Simulation summary

| crystal | symmetry | method | remark | result | lab value |
|---|---|---|---|---|---|
| Bi2Ca2O5 | P-1, triclinic | r2SCAN | - | highest phonon frequency 659 cm-1; highest longitudinal phonon frequency at gamma 659 cm-1 | - |
| Ga3AsTeSe2 | Cm, monoclinic | r2SCAN+rVV10 | - | highest phonon frequency 297 cm-1; highest longitudinal phonon frequency at gamma 297 cm-1; mean phonon frequency 157 cm-1; Debye temperature of the mean phonon frequency 301 K; widest phonon gap 9 cm-1; zero point energy 29.2 meV/atom | - |
| ZnCo(PO4)(OH) | P-1 | r2SCAN+U | - | highest phonon frequency 3623 cm-1; highest longitudinal phonon frequency at gamma 3623 cm-1; mean phonon frequency 580 cm-1; Debye temperature of the mean phonon frequency 1113 K; widest phonon gap 2433 cm-1; zero point energy 107.9 meV/atom | - |
| zuktamrurite (iron diphosphide) | - | r2SCAN | - | highest phonon frequency 504 cm-1; highest longitudinal phonon frequency at gamma 498 cm-1; mean phonon frequency 339 cm-1; Debye temperature of the mean phonon frequency 650 K; widest phonon gap 0 cm-1; zero point energy 63.0 meV/atom | - |
| CoNiMgF6 | P-31c, trigonal | r2SCAN+U | - | highest phonon frequency 563 cm-1; highest longitudinal phonon frequency at gamma 563 cm-1; mean phonon frequency 298 cm-1; Debye temperature of the mean phonon frequency 571 K; widest phonon gap 0 cm-1; zero point energy 55.4 meV/atom | - |
| gadolinium disulfide (GdS2) | P21/c, monoclinic | r2SCAN | - | highest phonon frequency 401 cm-1; mean phonon frequency 193 cm-1; Debye temperature of the mean phonon frequency 370 K; widest phonon gap 69 cm-1; zero point energy 35.9 meV/atom; isochoric specific heat at 298 K 0.311 J/(g K) | - |
| bismuth sulphate (Bi2(SO4)3) | C2/c, monoclinic | r2SCAN | - | highest phonon frequency 1255 cm-1; highest longitudinal phonon frequency at gamma 1255 cm-1; mean phonon frequency 477 cm-1; Debye temperature of the mean phonon frequency 914 K; widest phonon gap 323 cm-1; zero point energy 88.6 meV/atom | - |
| PtMgLa2O6 | P21/c, monoclinic | r2SCAN | - | highest phonon frequency 682 cm-1; highest longitudinal phonon frequency at gamma 676 cm-1; mean phonon frequency 327 cm-1; Debye temperature of the mean phonon frequency 627 K; widest phonon gap 55 cm-1; zero point energy 60.8 meV/atom | - |
| neodymium ruthenate (Nd2Ru2O7) | Fd-3m, cubic | r2SCAN | may be too low, without LO-TO splitting | highest phonon frequency 650 cm-1 | - |
| PtMn3S8 | R-3m, rhombohedral | r2SCAN+rVV10 | - | highest phonon frequency 383 cm-1; mean phonon frequency 245 cm-1; Debye temperature of the mean phonon frequency 471 K; widest phonon gap 37 cm-1; zero point energy 45.6 meV/atom; isochoric specific heat at 298 K 0.427 J/(g K) | - |
| Na3NiF6 | P21/c | r2SCAN+U | - | highest phonon frequency 567 cm-1; highest longitudinal phonon frequency at gamma 567 cm-1; mean phonon frequency 254 cm-1; Debye temperature of the mean phonon frequency 487 K; widest phonon gap 36 cm-1; zero point energy 47.2 meV/atom | - |
| potassium lithium yttrium fluoride (KLiYF5) | P21/c, monoclinic | r2SCAN | - | highest phonon frequency 575 cm-1; highest longitudinal phonon frequency at gamma 575 cm-1; mean phonon frequency 263 cm-1; Debye temperature of the mean phonon frequency 504 K; widest phonon gap 0 cm-1; zero point energy 48.9 meV/atom | - |
| InZnAgSe3 | Cm, monoclinic | r2SCAN+rVV10 | - | highest phonon frequency 250 cm-1; highest longitudinal phonon frequency at gamma 250 cm-1; mean phonon frequency 133 cm-1; Debye temperature of the mean phonon frequency 255 K; widest phonon gap 9 cm-1; zero point energy 24.7 meV/atom | - |
| CsHgAsS3 | P21/c | r2SCAN+rVV10 | - | highest phonon frequency 392 cm-1; highest longitudinal phonon frequency at gamma 392 cm-1; mean phonon frequency 157 cm-1; Debye temperature of the mean phonon frequency 301 K; widest phonon gap 39 cm-1; zero point energy 29.2 meV/atom | - |
| Ca2SrAs2 | P-3m1, trigonal | r2SCAN+rVV10 | - | highest phonon frequency 255 cm-1; highest longitudinal phonon frequency at gamma 255 cm-1; mean phonon frequency 144 cm-1; Debye temperature of the mean phonon frequency 277 K; widest phonon gap 0 cm-1; zero point energy 26.8 meV/atom | - |
| MoZrO4 | C2/m, monoclinic | r2SCAN+U | - | highest phonon frequency 782 cm-1; mean phonon frequency 362 cm-1; Debye temperature of the mean phonon frequency 694 K; widest phonon gap 31 cm-1; zero point energy 67.3 meV/atom; isochoric specific heat at 298 K 0.455 J/(g K) | - |
| AgTeO3 | P21/m, monoclinic | r2SCAN | - | highest phonon frequency 765 cm-1; highest longitudinal phonon frequency at gamma 765 cm-1; mean phonon frequency 306 cm-1; Debye temperature of the mean phonon frequency 587 K; widest phonon gap 14 cm-1; zero point energy 56.9 meV/atom | - |
| Al2CuAgSe4 | I-42m, tetragonal | r2SCAN | - | highest phonon frequency 408 cm-1; highest longitudinal phonon frequency at gamma 407 cm-1; mean phonon frequency 176 cm-1; Debye temperature of the mean phonon frequency 339 K; widest phonon gap 97 cm-1; zero point energy 32.8 meV/atom | - |
| RuZrTe | F-43m, cubic | r2SCAN | - | highest phonon frequency 267 cm-1; highest longitudinal phonon frequency at gamma 267 cm-1; mean phonon frequency 168 cm-1; Debye temperature of the mean phonon frequency 322 K; widest phonon gap 0 cm-1; zero point energy 31.3 meV/atom | - |
| α-ThC2 | C2/c | r2SCAN | - | highest phonon frequency 1552 cm-1; mean phonon frequency 412 cm-1; Debye temperature of the mean phonon frequency 790 K; widest phonon gap 875 cm-1; zero point energy 76.6 meV/atom; isochoric specific heat at 298 K 0.218 J/(g K) | - |
| HfPtNiO6 | P42nm, tetragonal | r2SCAN+U | may be too low, without LO-TO splitting | highest phonon frequency 776 cm-1 | - |
| Rb4CuSi2O7 | P-1 | r2SCAN | - | highest phonon frequency 1058 cm-1; highest longitudinal phonon frequency at gamma 1058 cm-1; mean phonon frequency 342 cm-1; Debye temperature of the mean phonon frequency 657 K; widest phonon gap 184 cm-1; zero point energy 63.7 meV/atom | - |
| Y6IrO12 | R-3 | r2SCAN | - | highest phonon frequency 713 cm-1; mean phonon frequency 334 cm-1; Debye temperature of the mean phonon frequency 641 K; widest phonon gap 20 cm-1; zero point energy 62.1 meV/atom; isochoric specific heat at 298 K 0.408 J/(g K) | - |
| Ca8N4Se | F-43m, cubic | r2SCAN | - | highest phonon frequency 482 cm-1; mean phonon frequency 236 cm-1; Debye temperature of the mean phonon frequency 452 K; widest phonon gap 15 cm-1; zero point energy 43.8 meV/atom; isochoric specific heat at 298 K 0.629 J/(g K) | - |
| NaBeSb | P63/mmc | r2SCAN | - | highest phonon frequency 563 cm-1; highest longitudinal phonon frequency at gamma 552 cm-1; mean phonon frequency 221 cm-1; Debye temperature of the mean phonon frequency 424 K; widest phonon gap 201 cm-1; zero point energy 41.1 meV/atom | - |
| MoY2O5 | Pnma, orthorhombic | r2SCAN+U | - | highest phonon frequency 679 cm-1; highest longitudinal phonon frequency at gamma 679 cm-1; mean phonon frequency 351 cm-1; Debye temperature of the mean phonon frequency 674 K; widest phonon gap 0 cm-1; zero point energy 65.3 meV/atom | - |
| Zn2TeSe | I-42d, tetragonal | r2SCAN+rVV10 | - | highest phonon frequency 236 cm-1; highest longitudinal phonon frequency at gamma 236 cm-1; mean phonon frequency 142 cm-1; Debye temperature of the mean phonon frequency 272 K; widest phonon gap 0 cm-1; zero point energy 26.4 meV/atom | - |
| Mo2BC | Cmcm | r2SCAN | - | highest phonon frequency 779 cm-1; mean phonon frequency 390 cm-1; Debye temperature of the mean phonon frequency 748 K; widest phonon gap 56 cm-1; zero point energy 72.5 meV/atom; isochoric specific heat at 298 K 0.339 J/(g K) | Debye temperature 529 K (complex orthorhombic, calorimetric, nominal composition) |
| Co(VO)2(PO4)2·4H2O | P-1, triclinic | r2SCAN+U | - | highest phonon frequency 3607 cm-1; highest longitudinal phonon frequency at gamma 3607 cm-1; mean phonon frequency 833 cm-1; Debye temperature of the mean phonon frequency 1597 K; widest phonon gap 1821 cm-1; zero point energy 154.8 meV/atom | - |
| In2NiY | Cmcm, orthorhombic | r2SCAN | - | highest phonon frequency 201 cm-1; mean phonon frequency 130 cm-1; Debye temperature of the mean phonon frequency 249 K; widest phonon gap 0 cm-1; zero point energy 24.2 meV/atom; isochoric specific heat at 298 K 0.255 J/(g K) | - |
| GeAsP | P21 | r2SCAN+rVV10 | - | highest phonon frequency 376 cm-1; highest longitudinal phonon frequency at gamma 376 cm-1; mean phonon frequency 214 cm-1; Debye temperature of the mean phonon frequency 411 K; widest phonon gap 26 cm-1; zero point energy 39.9 meV/atom | - |
| magnesium selenate (MgSeO4) | Cmcm, orthorhombic | r2SCAN | - | highest phonon frequency 993 cm-1; highest longitudinal phonon frequency at gamma 993 cm-1; mean phonon frequency 424 cm-1; Debye temperature of the mean phonon frequency 814 K; widest phonon gap 236 cm-1; zero point energy 78.9 meV/atom | - |